Crystal, Space group, System, Method, Remark, Lowest q = 0 optical phonon frequency ν_opt (minus sign if imaginary) [cm⁻¹]
trigonal N6S2TeTi6, P-31m, -, DFT-HSE06, -, -168.9
orthorhombic CoNbNi, Cmcm, -, DFT-PBEsol, -, 121.2
monoclinic Al2AsBa4Ge2P, Pm, -, MACE-MPA-0 (machine-learned potential), doubtful: it relaxed to a cell whose proportions differ from the given one's by over 8%, 36.47
monoclinic C6H8N2O2, P21/c, -, r2SCAN+D3(BJ), -, 48.69
monoclinic BaS6, C2/c, -, MACE-MPA-0 (machine-learned potential), -, 38.32
orthorhombic AsCdNSi, I212121, -, DFT-PBEsol, -, -44.94
trigonal Al2GaP3, P3m1, +1.6% uniaxial strain parallel to [0001], GFN1-xTB (tight binding), -, 74.78
tetragonal BiGaHf2Pd2, P-4m2, -, PET-OMat-S+D3(BJ) (machine-learned potential), -, 91.05
tetragonal MgRu2Ta, P4/mmm, -, SevenNet-0 (machine-learned potential), -, 77.32
monoclinic AuCdS2Tl, P2/c, -, DFT-PBEsol, -, 28.15
In2O, -, ultrathin sheet, DFT-r2SCAN, -, 44.56
orthorhombic Ni4Si4Y3, Immm, -, DFT-PBEsol, -, 101.0
hexagonal EuPd5, P6/mmm, -, PET-OMat-S (machine-learned potential), -, 43.13
tetragonal C2Mn2Y, I4/mmm, -, MACE-MPA-0 (machine-learned potential), -, 101.1
monoclinic BiLuO7Si2, C2, -, MACE-MPA-0 (machine-learned potential), -, 66.66
monoclinic CMn2P2Sr2, C2/m, -, PET-OMat-S (machine-learned potential), -, 102.3